r²SCAN+rVV10 run on film of tetragonal Sn(100) on cubic BaZrO₃(110) finished: minimum atom–atom distance between film and substrate = 2.17 Å, interfacial dipole = 0.917 eV
r²SCAN+rVV10 run on film of marcasite-type CuSe₂(010) on SnSe(100) (Pnma) finished: minimum atom–atom distance between film and substrate = 3.06 Å, interfacial dipole = 0.576 eV
r²SCAN+rVV10 run on film of fcc Co(100) on tetragonal SnO₂(100) finished: minimum atom–atom distance between film and substrate = 1.94 Å, interfacial dipole = -1.59 eV
r²SCAN+rVV10 run on film of antifluorite Rh₂P(110) on cubic NaCl(110), coincidence cell 3 finished: minimum atom–atom distance between film and substrate = 2.62 Å, interfacial dipole = 1.53 eV
r²SCAN+rVV10 run on film of tetragonal BaNb₄O₆(001) on orthorhombic SrHfO₃(010) finished: minimum atom–atom distance between film and substrate = 2.11 Å, interfacial dipole = -2.27 eV
r²SCAN+rVV10 run on film of cubic RuAl(110) on cubic RbI(110) finished: minimum atom–atom distance between film and substrate = 2.85 Å, interfacial dipole = 2.09 eV
r²SCAN+rVV10 run on film of orthorhombic IrGe(001) on cubic CaO(100) finished: minimum atom–atom distance between film and substrate = 1.92 Å, interfacial dipole = 2.71 eV
r²SCAN+rVV10 run on Cmcm TiSi2(010) on Fm-3m CaS(100) finished: minimum atom–atom distance between film and substrate = 2.76 Å, interfacial dipole = 0.800 eV
r²SCAN+rVV10 run on film of fcc Au(111) on hexagonal BN(0001) finished: minimum atom–atom distance between film and substrate = 3.34 Å, interfacial dipole = 0.757 eV
r²SCAN+rVV10 run on film of tetragonal CuAl₂(101) on rock-salt MgO(100) finished: minimum atom–atom distance between film and substrate = 1.91 Å, interfacial dipole = 2.39 eV
r²SCAN+rVV10 run on film of body-centered tetragonal In(101) on cubic KZnF₃(100) finished: minimum atom–atom distance between film and substrate = 2.69 Å, interfacial dipole = -0.160 eV
r²SCAN+rVV10 run on film of hexagonal Be(0001) on cubic ZnS(100), coincidence cell 2 finished: minimum atom–atom distance between film and substrate = 2.01 Å, interfacial dipole = -0.865 eV
r²SCAN+rVV10 run on film of fcc Pt(111) on orthorhombic PbO(100) finished: minimum atom–atom distance between film and substrate = 2.74 Å, interfacial dipole = 2.15 eV
r²SCAN+rVV10 run on film of orthorhombic ZrGe₂(010) on rock-salt LiF(100) finished: minimum atom–atom distance between film and substrate = 2.38 Å
r²SCAN+rVV10 run on film of anti-ThCr2Si2-type La₂BiO₂(101) on tetragonal ZnGeP₂(110) finished: minimum atom–atom distance between film and substrate = 1.85 Å, interfacial dipole = -3.73 eV
r²SCAN+rVV10 run on Fm-3m MgO(100) on Fd-3m C(110), fit 2 finished: minimum atom–atom distance between film and substrate = 2.98 Å
r²SCAN+rVV10 run on film of orthorhombic YSi(010) on tetragonal GeO₂(100) finished: minimum atom–atom distance between film and substrate = 2.23 Å, interfacial dipole = -2.80 eV
r²SCAN+rVV10 run on film of bcc Cs(111) on hexagonal MoS₂(0001) finished: minimum atom–atom distance between film and substrate = 3.32 Å, interfacial dipole = -2.62 eV
r²SCAN+rVV10 run on film of cubic TiW(110) [bcc (110)] on c-BN(110) finished: minimum atom–atom distance between film and substrate = 1.97 Å, interfacial dipole = -0.639 eV
r²SCAN+rVV10 run on Fm-3m LuS(100) on Fm-3m CdF2(111) finished: minimum atom–atom distance between film and substrate = 2.01 Å, interfacial dipole = -2.08 eV
r²SCAN+rVV10 run on film of bcc W(100) on zinc-blende AlSb(100), coincidence cell 2 finished: minimum atom–atom distance between film and substrate = 2.61 Å, interfacial dipole = 0.400 eV
r²SCAN+rVV10 run on film of hexagonal Ta₂GaC(0001) on tetragonal MgF₂(101) finished: minimum atom–atom distance between film and substrate = 2.20 Å, interfacial dipole = 0.944 eV
r²SCAN+rVV10 run on Fm-3m Cu(111) on F-43m BAs(111)A, fit 2 finished: minimum atom–atom distance between film and substrate = 2.17 Å, interfacial dipole = 0.912 eV
r²SCAN+rVV10 run on Pmmn TaNi3(010) on F-43m BAs(100), fit 2 finished: minimum atom–atom distance between film and substrate = 2.04 Å, interfacial dipole = -1.12 eV